Simulation summary

| compound | space group | theory | result |
|---|---|---|---|
| KCoS2 | R3m | r2SCAN | hole effective mass m_h* harmonically averaged over directions 2.487 m₀ |
| CsKSe | P4_2/mmc | PBEsol | hole effective mass m_h* harmonically averaged over directions 1.754 m₀; Hill shear modulus 5.14 GPa; VRH Young's modulus 13.85 GPa; C11 22.98 GPa; C12 13.13 GPa |
| Sn2Bi2Te5 | P-3m1 | rVV10 | hole effective mass m_h* harmonically averaged over directions 0.091 m₀; Hill shear modulus 21.76 GPa; VRH Young's modulus 54.33 GPa; C11 70.05 GPa; C12 18.24 GPa |
| scheelite LuNbO4 | I41/a | TASK | hole effective mass m_h* harmonically averaged over directions 2.259 m₀ |